Calculated properties

With r²SCAN, we obtain for As on the Si site at the (111) twin boundary in MnP-type NiSi (site of lowest segregation energy, one solute atom per 1.14 nm²) a shortest As-Ni distance from the solute of 2.34 angstrom, a shortest As-Si distance from the solute of 2.67 angstrom and a Voronoi polyhedral volume of the As solute atom of 13.2 Å^3.